Relaxed structures from a DFT study of interstitial Ag near the interface of amorphous HfO2 on amorphous InGaZn4O7

They can include metastable forms and reference structures, such as a clean host or a free molecule. Learned potentials proposed many of the starting structures, and made any amorphous part.

A periodic cell (AgGa11Hf40In11O157Zn44, charge +1), relaxed in r2SCAN:
264
Lattice="11 0 0 0 11 0 0 0 26.5684" pbc="T T T"
O 4.48 8.708 0.208
O 2.95 6.658 0.561
O 6.991 9.058 0.639
O 10.896 6.975 0.661
In 1.464 2.607 0.823
O 7.348 3.985 1.038
O 9.781 9.453 0.969
Zn 6.457 1.933 1.088
Zn 8.884 5.261 1.092
Zn 0.169 10.807 1.063
Ag 6.572 6.869 1.172
O 1.95 10.103 1.314
Zn 2.873 8.475 1.388
O 5.348 0.043 1.528
O 1.589 4.58 1.46
In 8.051 10.528 1.618
Zn 3.461 0.192 2.014
O 10.896 1.557 2.023
Zn 3.899 5.857 1.999
O 4.803 4.198 2.24
Zn 10.06 7.918 2.269
Zn 5.594 9.109 2.306
O 2.647 1.918 2.441
O 8.457 6.754 2.416
O 7.869 1.472 2.457
O 9.69 4.226 2.685
Zn 6.607 4.508 2.695
Ga 9.395 2.431 2.797
O 4.272 7.785 2.786
Zn 1.111 5.117 3.223
O 7.066 9.861 3.509
Zn 1.031 1.778 3.675
In 3.58 3.398 3.699
O -0.001 6.621 3.701
O 3.056 5.608 3.822
O 3.96 10.612 3.913
O 10.151 9.194 3.965
Zn 5.77 0.235 4.186
In 9.019 5.713 4.168
O 1.575 3.503 4.445
O 7.093 4.798 4.492
Ga 3.634 7.223 4.5
O 9.926 1.888 4.553
O 2.16 8.44 4.597
Zn 10.116 10.982 4.724
O 4.988 2.188 4.808
Ga 0.381 8.023 4.816
Zn 8.157 8.929 4.803
O 1.242 0.325 5.084
Ga 2.747 10.122 5.137
Zn 6.345 3.362 5.505
O 8.171 7.197 5.628
O 5.005 7.45 5.691
O 9.962 4.985 5.914
Zn 0.979 4.685 5.951
Zn 9.541 3.076 6.128
Zn 6.451 6.178 6.087
O 8.828 10.399 6.112
O 5.995 10.942 6.219
O 2.155 6.052 6.549
Ga 1.149 1.411 6.621
Zn 4.62 1.359 6.6
O 10.97 7.979 6.59
O 7.727 2.47 6.72
Zn 5.325 9.067 6.742
O 5.336 4.575 6.828
O 3.381 9.686 6.836
Ga 7.622 0.562 6.918
O 0.396 3.025 6.97
O 2.832 1.245 7.348
In 9.41 6.602 7.345
Zn 10.184 9.616 7.421
Zn 3.667 5.321 7.487
O 0.056 0.352 7.678
Zn 1.777 7.51 7.759
O 7.588 5.566 7.97
O 6.323 8.404 8.323
O 5.223 2.036 8.382
In 6.544 3.691 8.422
Ga 2.666 10.489 8.42
O 7.666 0.303 8.72
Zn 0.656 3.949 8.741
O 10.696 5.643 8.745
O 9.364 8.422 8.767
O 1.426 9.121 8.787
O 2.616 4.155 8.922
O 3.488 6.916 8.91
Zn 3.317 2.36 9.159
Ga 0.226 0.974 9.42
Zn 4.624 8.384 9.445
Zn 5.718 0.6 9.584
In 6.731 6.49 9.627
O 4.188 10.278 9.57
O 2.032 0.774 9.779
O 10.695 2.645 9.829
In 7.682 9.383 9.805
O 5.363 4.894 10.014
In 10.946 8.99 10.334
Zn 8.264 1.369 10.425
O 7.374 3.135 10.391
O 10.09 10.92 10.365
In 3.31 5.502 10.474
Ga 10.284 5.954 10.488
O 8.43 6.144 10.89
O 6.048 8.026 10.856
O 4.094 2.084 10.989
O 6.874 0.022 11.071
O 0.551 7.154 11.062
Zn 5.588 3.343 11.359
O 8.93 8.906 11.51
In 3.336 10.985 11.502
Zn 8.421 4.284 11.638
O 10.424 4.584 11.737
Zn 10.786 2.655 11.784
O 1.59 9.802 11.906
O 2.294 4.577 12.088
O 3.722 6.88 12.124
Zn 2.075 7.959 12.178
O 9.09 1.619 12.285
Zn 9.432 10.658 12.256
Zn 2.768 2.655 12.4
Zn 8.308 7.418 12.567
Ga 5.172 7.95 12.593
O 4.709 9.741 12.587
Zn 6.392 10.771 12.931
O 1.024 1.831 12.983
O 5.15 4.001 13.148
Zn 0.581 5.444 13.093
O 3.714 0.955 13.428
O 6.554 7.02 13.421
O 8.186 4.109 13.563
Zn 3.504 5.124 13.599
Zn 1.059 10.875 13.7
O 6.552 1.605 13.777
O 1.395 7.123 13.78
Ga 8.277 2.277 13.86
O 9.551 6.676 13.895
O 10.226 9.977 13.878
Zn 6.484 5.079 13.978
Zn 10.762 8.128 14.337
O 7.17 9.582 14.283
O 2.965 3.205 14.418
Zn 4.089 10.264 14.593
Hf 4.818 2.217 14.671
O 10.941 4.274 14.654
O 4.534 8.211 14.728
O 2.197 9.726 14.884
Hf 1.149 2.695 15.003
O 9.313 1.51 15.173
Hf 9.287 5.268 15.353
O 3.127 5.761 15.411
Hf 2.592 7.717 15.429
Hf 8.748 10.316 15.372
O 0.997 0.858 15.622
O 7.263 5.884 15.621
Hf 6.5 7.828 15.552
O 4.783 0.666 16.012
O 5.13 3.76 16.002
O 8.47 8.341 16.13
O 8.217 3.753 16.232
O 0.657 7.936 16.171
O 7.557 0.431 16.574
O 10.264 9.994 16.625
O 1.856 3.299 16.837
Hf 1.326 10.267 16.878
O 5.367 6.543 17.035
O 5.88 9.069 17.048
Hf 3.409 4.614 17.069
O 9.831 6.027 17.148
Hf 8.756 2.054 17.209
O 2.912 8.751 17.202
Hf 6.601 4.67 17.369
Hf 10.091 8.041 17.464
Hf 5.855 0.032 17.681
O 10.276 3.485 18.038
O 1.953 0.675 18.116
Hf 4.456 7.884 18.242
O 10.149 1.005 18.316
O 7.242 2.789 18.309
O 2.973 6.174 18.298
Hf 0.914 2.281 18.548
O 4.871 4.201 18.47
O 7.677 5.737 18.731
O 0.344 9.384 18.67
O 8.77 8.637 18.953
O 4.711 9.853 18.988
O 7.479 0.197 19.053
O 5.105 1.444 19.244
Hf 9.55 5.059 19.17
O 2.303 3.754 19.287
O 0.346 6.852 19.398
Hf 9.38 10.579 19.582
O 5.647 7.365 19.873
Hf 4.179 3.176 20.072
Hf 1.894 5.665 20.073
Hf 7.209 1.913 20.314
O 8.672 3.572 20.338
Hf 7.665 7.662 20.329
Hf 1.062 8.721 20.391
O 0.597 1.95 20.549
O 2.811 7.559 20.547
Hf 4.369 10.925 20.595
O 2.402 10.252 20.664
O 10.941 4.636 20.761
O 8.993 1.072 20.859
O 9.024 6.372 20.858
O 5.922 3.418 21.031
O 10.859 10.285 21.089
O 3.324 1.63 21.19
O 3.623 5.01 21.212
O 8.335 9.431 21.38
O 6.186 0.456 21.486
Hf 9.985 2.707 21.604
Hf 4.685 7.31 21.723
Hf 1.571 0.69 21.876
O 4.795 9.37 21.862
O 6.725 7.792 22.219
O 10.874 7.949 22.158
O 1.429 5.97 22.314
Hf 10.263 5.844 22.374
O 7.875 2.495 22.59
Hf 6.626 9.922 22.738
O 1.68 3.246 22.948
Hf 6.528 4.043 22.879
Hf 9.95 9.836 22.931
O 10.809 1.121 23.005
O 5.498 5.852 23.045
Hf 2.974 4.625 23.144
O 1.446 9.753 23.091
O 8.148 5.47 23.192
O 10.257 3.972 23.262
O 3.509 7.544 23.341
O 4.592 3.354 23.524
Hf 1.494 7.723 23.544
O 8.317 10.831 23.6
O 2.391 0.948 23.795
O 8.665 8.24 24.061
Hf 7.11 6.911 24.204
O 5.798 0.483 24.26
Hf 0.511 2.505 24.51
O 5.872 8.7 24.534
Hf 7.801 1.534 24.556
O 0.014 6.692 24.592
Hf 4.054 1.853 24.843
O 7.072 3.527 24.785
O 2.6 5.749 24.806
Zn 9.081 4.302 24.95
O 10.756 9.527 24.864
O 9.507 2.248 25.124
Hf 1.835 10.452 25.097
O 2.182 8.44 25.349
Hf 4.041 7.349 25.386
O 2.43 2.919 25.539
O 5.678 6.134 25.703
O 3.691 0.018 25.782
O 8.529 6.231 25.827
Hf 9.801 7.987 25.766
O 0.084 4.09 25.876
O 0.768 0.931 26.031
Hf 5.656 10.243 26.052
Zn 5.926 4.26 26.238
O 7.372 0.589 26.368
O 5.083 2.504 26.407
Hf 1.197 5.714 26.353

A periodic cell (AgGa11Hf40In11O157Zn44, charge +1), relaxed in r2SCAN:
264
Lattice="11 0 0 0 11 0 0 0 26.5684" pbc="T T T"
O 4.632 8.569 0.161
O 2.939 6.609 0.58
O 10.684 7.042 0.625
In 1.56 2.732 0.711
Zn 8.912 5.695 1.084
O 9.852 9.602 1.137
Zn 0.185 10.952 1.069
Zn 6.134 1.683 1.217
Ag 6.572 7.316 1.229
O 1.962 10.095 1.198
Zn 2.95 8.482 1.335
O 1.379 4.66 1.414
O 5.861 5.074 1.47
In 7.941 10.403 1.54
O 5.453 10.735 1.453
Zn 3.515 0.207 1.734
Zn 4.271 6.046 1.922
O 10.988 1.752 1.96
O 7.968 1.369 2.256
O 2.739 1.942 2.299
Zn 10.216 8.06 2.339
O 8.873 4.19 2.452
O 8.57 6.976 2.543
Ga 9.377 2.401 2.664
Zn 6.806 4.117 2.821
O 4.122 7.837 2.891
O 5.642 2.516 2.973
Zn 5.362 9.286 2.956
Zn 1.471 5.257 3.187
O 7.16 9.769 3.439
Zn 1.085 1.89 3.607
O 3.496 5.419 3.645
In 3.741 3.259 3.68
O 0.179 6.613 3.699
O 4.091 10.702 3.822
O 10.296 9.236 4.049
Zn 5.668 0.868 4.19
In 8.983 5.783 4.177
O 1.681 3.591 4.336
O 9.955 1.977 4.45
O 7.092 4.829 4.63
Zn 10.181 0.067 4.702
Ga 3.59 7.071 4.66
O 2.252 8.492 4.724
Zn 8.248 8.973 4.779
Ga 0.478 8.024 4.851
O 1.371 0.453 5.042
Ga 2.858 10.21 5.072
O 4.666 2.354 5.337
Zn 6.224 3.441 5.63
O 5.08 7.52 5.643
O 8.232 7.261 5.67
Zn 1.042 4.73 5.842
O 10.027 5.036 5.834
O 6.111 0.034 6.077
Zn 9.544 3.138 6.065
Zn 6.496 6.236 6.098
O 8.919 10.454 6.095
O 2.385 6.132 6.237
Ga 1.193 1.469 6.618
O 0.073 7.933 6.628
Zn 5.451 9.152 6.648
O 7.768 2.521 6.726
Zn 4.605 1.15 6.839
O 3.575 9.985 6.789
Ga 7.693 0.613 6.894
O 0.442 3.104 6.883
O 5.408 4.72 6.971
In 9.449 6.626 7.354
Zn 10.265 9.637 7.402
O 2.772 1.325 7.533
Zn 3.684 5.336 7.51
O 0.062 0.422 7.648
Zn 1.809 7.516 7.709
O 7.7 5.563 8.037
O 6.345 8.447 8.271
O 5.257 2.055 8.481
In 6.6 3.701 8.463
Ga 2.677 10.56 8.456
O 7.668 0.324 8.698
Zn 0.656 3.943 8.699
O 10.79 5.684 8.709
O 9.412 8.457 8.737
O 1.442 9.189 8.707
O 3.433 6.955 8.845
O 2.616 4.221 8.895
Zn 3.325 2.425 9.216
Ga 0.234 0.989 9.414
Zn 4.645 8.406 9.365
In 6.769 6.499 9.632
O 4.19 10.296 9.589
Zn 5.727 0.621 9.67
O 10.693 2.666 9.796
In 7.717 9.406 9.763
O 2.006 0.778 9.89
O 5.365 4.94 10.05
In 10.981 9.023 10.32
O 10.075 10.938 10.337
Zn 8.283 1.384 10.414
O 7.386 3.155 10.424
In 3.305 5.551 10.475
Ga 10.33 5.966 10.46
O 6.051 8.051 10.8
O 8.48 6.161 10.879
O 4.093 2.119 11.02
O 0.601 7.172 10.999
O 6.92 0.019 11.084
Zn 5.585 3.381 11.381
O 8.953 8.908 11.477
In 3.31 10.988 11.53
Zn 8.454 4.309 11.64
O 10.456 4.592 11.708
Zn 10.789 2.655 11.765
O 1.557 9.793 11.904
O 2.311 4.599 12.093
O 3.722 6.93 12.074
Zn 2.068 7.964 12.181
Zn 9.418 10.659 12.243
O 9.098 1.627 12.284
Zn 2.752 2.662 12.403
Ga 5.186 7.968 12.545
Zn 8.333 7.434 12.55
O 4.72 9.753 12.573
Zn 6.387 10.79 12.941
O 1.015 1.826 12.971
Zn 0.581 5.429 13.101
O 5.143 4.016 13.177
O 3.711 0.945 13.44
O 6.565 7.041 13.377
O 8.188 4.113 13.553
Zn 3.483 5.09 13.65
Zn 1.03 10.872 13.704
O 6.544 1.62 13.78
O 1.383 7.11 13.765
Ga 8.275 2.28 13.861
Zn 6.489 5.106 13.948
O 9.55 6.668 13.88
O 10.2 9.973 13.872
Zn 10.746 8.124 14.342
O 7.162 9.588 14.282
O 2.945 3.189 14.408
O 10.923 4.26 14.64
Zn 4.076 10.255 14.594
Hf 4.805 2.222 14.688
O 4.523 8.2 14.713
O 2.179 9.712 14.861
Hf 1.127 2.679 15.004
O 9.311 1.519 15.18
Hf 9.266 5.257 15.338
O 3.088 5.742 15.449
Hf 2.579 7.704 15.406
Hf 8.741 10.312 15.385
Hf 6.497 7.84 15.529
O 0.985 0.838 15.614
O 7.244 5.888 15.596
O 4.765 0.659 16.009
O 5.089 3.748 16.043
O 8.463 8.333 16.116
O 8.182 3.753 16.226
O 0.644 7.915 16.157
O 7.536 0.438 16.566
O 10.259 9.971 16.625
O 1.823 3.277 16.825
Hf 1.312 10.243 16.872
O 5.359 6.536 17.015
O 5.875 9.067 17.037
Hf 3.361 4.613 17.136
O 9.794 6.005 17.127
Hf 8.73 2.057 17.216
O 2.893 8.74 17.174
Hf 6.572 4.685 17.364
Hf 10.092 8.009 17.473
Hf 5.83 0.034 17.681
O 1.929 0.644 18.121
O 10.242 3.477 18.058
Hf 4.446 7.882 18.2
O 10.116 0.985 18.311
O 7.223 2.814 18.317
O 2.957 6.192 18.35
Hf 0.878 2.249 18.543
O 4.86 4.228 18.501
O 7.66 5.786 18.746
O 0.344 9.34 18.669
O 8.746 8.629 18.929
O 7.453 0.211 19.042
O 4.66 9.853 18.964
O 5.071 1.443 19.221
O 2.277 3.757 19.23
Hf 9.555 5.077 19.182
O 0.255 6.764 19.33
Hf 9.334 10.567 19.608
O 5.57 7.34 19.843
Hf 4.141 3.175 20.083
Hf 1.813 5.62 20.117
Hf 7.622 7.592 20.249
Hf 7.179 1.933 20.299
O 8.636 3.586 20.368
Hf 1.024 8.73 20.416
O 0.558 1.919 20.532
Hf 4.324 10.928 20.579
O 2.696 7.5 20.66
O 2.364 10.233 20.75
O 10.908 4.614 20.777
O 8.952 1.089 20.863
O 8.989 6.365 20.889
O 5.883 3.394 21.057
O 10.819 10.28 21.11
O 3.282 1.629 21.167
O 3.494 4.867 21.274
O 8.307 9.44 21.324
O 6.143 0.47 21.451
Hf 9.971 2.716 21.594
Hf 4.636 7.31 21.703
O 4.783 9.357 21.805
Hf 1.533 0.715 21.929
O 6.718 7.788 22.134
O 10.896 7.901 22.1
O 1.373 5.85 22.363
Hf 10.18 5.854 22.458
Hf 6.653 9.902 22.621
O 7.835 2.49 22.653
O 1.548 3.016 22.842
Hf 6.464 4.007 22.915
O 5.532 5.83 22.851
Hf 9.947 9.792 22.983
O 10.753 1.081 23.053
Hf 2.806 4.439 23.188
O 8.119 5.415 23.224
O 1.272 9.703 23.188
O 10.209 3.943 23.282
O 3.51 7.546 23.367
O 4.542 3.333 23.54
Hf 1.471 7.635 23.527
O 8.273 10.801 23.612
O 2.519 0.764 23.783
O 8.71 8.176 23.937
Hf 7.054 6.923 24.097
O 5.735 0.526 24.237
O 5.888 8.746 24.366
Hf 0.383 2.509 24.525
O 10.947 6.685 24.53
Hf 7.769 1.521 24.569
Hf 4.072 1.768 24.822
O 2.513 5.723 24.78
O 6.984 3.499 24.896
Zn 9.009 4.349 24.974
O 10.61 9.637 25.006
Hf 1.796 10.394 25.148
O 9.433 2.28 25.229
O 2.399 2.961 25.332
O 5.623 6.108 25.424
Hf 3.981 7.242 25.371
O 2.104 8.375 25.377
O 0.092 4.148 25.82
O 8.451 6.163 25.825
Hf 9.486 8.213 25.867
Hf 5.713 10.138 25.902
O 3.722 10.964 25.867
O 0.815 0.991 26.022
Zn 5.766 4.291 26.242
O 7.235 0.565 26.339
Hf 1.077 5.841 26.306
O 4.926 2.523 26.49
O 7.598 8.928 26.512

A periodic cell (AgGa11Hf40In11O157Zn44, charge +2, net moment 1 μB), relaxed in r2SCAN:
264
Lattice="11 0 0 0 11 0 0 0 26.5684" pbc="T T T"
O 4.393 8.657 0.118
O 2.883 6.576 0.607
O 10.736 6.817 0.645
In 1.507 2.517 0.833
O 6.817 8.989 0.842
O 9.739 9.446 0.928
O 7.337 4.733 1.025
Ag 6.856 6.886 1.005
Zn 0.147 10.789 1.05
Zn 6.191 1.725 1.134
Zn 9.211 5.427 1.141
O 1.464 4.498 1.436
Zn 2.871 8.428 1.42
O 1.884 10.02 1.436
O 5.259 0.001 1.545
In 8.02 10.521 1.624
O 10.869 1.542 2.027
Zn 3.961 5.85 2.025
Zn 3.385 0.111 2.093
O 7.794 1.589 2.316
O 4.852 4.165 2.276
Zn 10.087 8.004 2.274
O 2.65 1.883 2.476
O 8.467 6.903 2.491
Zn 5.563 9.11 2.465
O 9.635 4.243 2.709
Ga 9.368 2.438 2.778
Zn 6.643 4.508 2.756
O 4.259 7.748 2.801
Zn 1.122 5.109 3.216
O 7.089 9.953 3.548
Zn 0.993 1.792 3.688
In 3.586 3.378 3.72
O 0.004 6.632 3.666
O 3.054 5.579 3.794
O 10.164 9.215 3.968
O 3.987 10.558 3.952
In 9.018 5.752 4.201
Zn 5.761 0.27 4.266
O 1.573 3.504 4.444
O 9.88 1.895 4.531
O 7.128 4.787 4.538
Ga 3.595 7.18 4.549
O 2.156 8.435 4.593
O 4.997 2.179 4.829
Ga 0.378 8.023 4.812
Zn 8.17 8.954 4.824
Zn 10.129 10.995 4.755
O 1.245 0.334 5.091
Ga 2.737 10.108 5.164
Zn 6.351 3.36 5.542
O 8.173 7.22 5.642
O 5.012 7.447 5.681
O 9.985 5.009 5.918
Zn 1.001 4.709 5.961
Zn 9.545 3.098 6.126
Zn 6.455 6.188 6.134
O 8.842 10.405 6.13
O 5.998 10.941 6.265
O 2.213 6.094 6.48
Ga 1.159 1.422 6.634
Zn 4.634 1.367 6.643
O 10.982 7.979 6.586
O 7.741 2.472 6.734
O 5.332 4.571 6.837
Zn 5.315 9.057 6.758
Ga 7.639 0.566 6.942
O 3.363 9.654 6.856
O 0.409 3.043 6.956
O 2.84 1.234 7.353
In 9.414 6.621 7.364
Zn 10.218 9.62 7.443
Zn 3.669 5.328 7.504
O 0.044 0.38 7.678
Zn 1.814 7.548 7.73
O 7.58 5.581 7.963
O 6.322 8.399 8.326
O 5.224 2.049 8.407
In 6.544 3.703 8.443
Ga 2.665 10.497 8.437
O 7.669 0.311 8.739
Zn 0.649 3.948 8.746
O 10.7 5.644 8.741
O 9.367 8.426 8.767
O 1.401 9.145 8.773
O 2.612 4.17 8.912
O 3.478 6.931 8.904
Zn 3.314 2.377 9.176
Ga 0.223 0.982 9.427
Zn 4.625 8.393 9.458
Zn 5.716 0.611 9.611
In 6.733 6.501 9.635
O 4.186 10.287 9.578
O 2.031 0.793 9.783
O 10.688 2.652 9.831
In 7.685 9.392 9.811
O 5.357 4.91 10.015
In 10.948 8.997 10.347
Zn 8.264 1.383 10.433
O 7.372 3.15 10.401
O 10.088 10.926 10.366
In 3.302 5.519 10.477
Ga 10.292 5.96 10.486
O 8.436 6.151 10.882
O 6.053 8.043 10.859
O 4.097 2.097 10.996
O 6.88 0.031 11.083
O 0.565 7.156 11.052
Zn 5.586 3.361 11.371
In 3.332 0.001 11.512
O 8.937 8.911 11.508
Zn 8.429 4.294 11.642
O 10.429 4.591 11.734
Zn 10.79 2.663 11.79
O 1.587 9.813 11.901
O 2.299 4.591 12.091
O 3.727 6.896 12.117
Zn 2.083 7.973 12.169
O 9.092 1.633 12.288
Zn 9.424 10.67 12.253
Zn 2.773 2.67 12.406
Zn 8.313 7.422 12.559
Ga 5.172 7.968 12.596
O 4.706 9.758 12.587
Zn 6.384 10.792 12.938
O 1.031 1.842 12.988
Zn 0.583 5.456 13.089
O 5.151 4.019 13.158
O 3.721 0.974 13.435
O 6.559 7.033 13.413
O 8.193 4.121 13.567
Zn 3.5 5.137 13.614
Zn 1.053 10.895 13.7
O 6.551 1.625 13.781
O 1.398 7.135 13.768
Ga 8.278 2.289 13.863
O 9.559 6.679 13.881
O 10.226 9.993 13.872
Zn 6.489 5.095 13.973
Zn 10.757 8.14 14.318
O 7.169 9.595 14.277
O 2.972 3.225 14.418
O 10.949 4.283 14.65
Zn 4.089 10.283 14.592
Hf 4.821 2.239 14.68
O 4.535 8.221 14.716
O 2.195 9.751 14.88
Hf 1.159 2.713 15.006
O 9.314 1.524 15.177
Hf 9.29 5.272 15.34
O 3.121 5.778 15.434
Hf 2.59 7.735 15.405
Hf 8.75 10.335 15.364
Hf 6.516 7.843 15.526
O 0.989 0.882 15.636
O 7.271 5.896 15.614
O 4.78 0.682 16.014
O 5.135 3.778 16.024
O 0.654 7.952 16.149
O 8.479 8.347 16.102
O 8.219 3.765 16.239
O 7.55 0.451 16.562
O 10.255 10.007 16.622
O 1.87 3.32 16.84
Hf 1.319 10.274 16.869
O 5.376 6.543 17.021
O 5.89 9.08 17.027
Hf 3.416 4.648 17.099
O 9.825 6.024 17.141
Hf 8.755 2.062 17.214
O 2.909 8.751 17.191
Hf 6.608 4.69 17.364
Hf 10.093 8.04 17.441
Hf 5.856 0.044 17.668
O 1.964 0.668 18.114
O 10.28 3.494 18.053
Hf 4.475 7.901 18.199
O 10.157 1.013 18.311
O 7.256 2.826 18.326
O 2.994 6.202 18.355
Hf 0.928 2.279 18.526
O 4.891 4.227 18.488
O 0.337 9.369 18.649
O 7.684 5.799 18.756
O 8.756 8.633 18.916
O 7.489 0.23 19.032
O 4.733 9.852 18.983
O 5.112 1.452 19.239
Hf 9.577 5.073 19.17
O 2.317 3.758 19.285
O 0.334 6.818 19.372
Hf 9.372 10.573 19.56
O 5.594 7.337 19.86
Hf 4.192 3.18 20.068
Hf 1.875 5.652 20.096
Hf 7.647 7.594 20.235
Hf 7.215 1.927 20.313
O 8.669 3.586 20.365
Hf 1.059 8.731 20.38
O 0.616 1.942 20.529
O 2.409 10.261 20.648
Hf 4.376 10.921 20.589
O 2.742 7.531 20.696
O 10.944 4.631 20.758
O 8.992 1.071 20.858
O 9.021 6.368 20.88
O 5.921 3.418 21.065
O 10.864 10.289 21.062
O 3.347 1.633 21.195
O 3.616 4.976 21.251
O 8.332 9.436 21.311
O 6.186 0.456 21.476
Hf 10.009 2.697 21.571
Hf 4.685 7.285 21.724
Hf 1.592 0.706 21.866
O 4.795 9.347 21.853
O 6.743 7.776 22.144
O 10.929 7.926 22.1
O 1.42 5.881 22.349
Hf 10.238 5.84 22.4
O 7.852 2.478 22.637
Hf 6.684 9.873 22.634
O 1.651 3.123 22.903
Hf 6.516 4.025 22.914
Hf 9.945 9.841 22.888
O 10.82 1.084 22.997
O 5.571 5.855 23.036
Hf 2.908 4.527 23.138
O 1.491 9.713 23.067
O 10.271 3.913 23.242
O 8.207 5.432 23.268
O 3.573 7.514 23.416
Hf 1.545 7.685 23.465
O 4.591 3.359 23.58
O 8.285 10.822 23.561
O 2.426 0.905 23.8
O 8.789 8.248 23.873
Hf 7.141 6.973 24.15
O 5.717 0.588 24.326
Hf 0.453 2.453 24.509
O 0.019 6.69 24.534
O 6.072 8.811 24.503
Hf 7.75 1.474 24.556
O 2.555 5.664 24.81
O 10.728 9.651 24.829
Hf 4.039 1.825 24.857
O 7.101 3.514 24.858
Zn 9.052 4.182 24.874
O 9.485 2.118 25.133
Hf 1.81 10.402 25.056
O 2.069 8.371 25.346
Hf 3.942 7.209 25.441
O 2.349 2.948 25.517
Hf 9.853 8.008 25.648
O 5.683 6.18 25.697
O 3.647 0.01 25.834
O 10.91 4.11 25.825
O 8.415 6.576 25.767
Hf 5.577 10.182 26.022
O 0.793 0.899 26.051
Zn 5.941 4.267 26.26
Hf 1.138 5.623 26.329
O 7.301 0.447 26.374
O 5.035 2.568 26.459
